{"compound": "CaLaZn", "space_group": "I4mm", "method": "r²SCAN", "calculated bandgap [eV]": 0.00}
{"compound": "GaAl4N2As3", "space_group": "R3m", "system": "-0.75% biaxial strain in the (0001) plane", "method": "GGA-PBEsol", "density of states within about 0.2 eV of the Fermi energy [states/eV per atom]": 0.088, "E_strained − E_unstrained [meV per atom]": 1.117, "average in-plane stress (σ_xx + σ_yy)/2 (tensile > 0) [GPa]": -1.312}
{"compound": "BaNb2O6", "space_group": "C2/m", "method": "HSE", "formation enthalpy [eV atom⁻¹]": -3.01}
{"compound": "ScPd2Ag", "space_group": "P4/mmm", "method": "TM", "mean atomic volume [Å3/atom]": 16.1}